First-principles data

Calculations on neutral manganese on the germanium site (MnGe) in a sheet of Mn2GeI6 (supercell of 36 atoms) with DFT-PBEsol (remark: not the ground state) yield an ionization energy of 5.43 eV. With DFT-r2SCAN, we obtain for tetragonal PdPt2Fe3 (space group No. 123) a magnetic moment per atom of 1.73 Bohr magnetons per atom. Calculations on Zr substituting for Ti in β-Al2TiO5 (space group Cmcm) (1 in 6) with DFT-HSE06 (remark: doubtful: it includes the strain energy of another functional's geometry) yield a substitution energy E_sub of -0.41 eV. Calculations on phosphorus incorporated on the boron sublattice (PB) in tetragonal In2Ru2LaB (space group No. 123) (1-in-4 replacement) with DFT (LDA) yield an electronic density of states near the Fermi level (within about 0.4 eV) of 0.501 states/eV per atom.